Formula & Symmetry & Functional & Result \\
\hline
Ti3CrIr12 & P4/mmm & r2SCAN & occupation n_3d per Ti atom 2.8; occupied Ti 3d band center relative to the Fermi level -2.69 eV; occupation n_3d per Cr atom 5.0; occupied Cr 3d band center relative to the Fermi level -2.47 eV; occupation n_5d per Ir atom 7.9; occupied Ir 5d band center relative to the Fermi level -3.45 eV \\
RbKPuO4 & Cmcm & r2SCAN+U & Pu–O nearest-neighbor distance 1.88 Å; Rb–O nearest-neighbor distance 2.81 Å; K–O nearest-neighbor distance 2.88 Å \\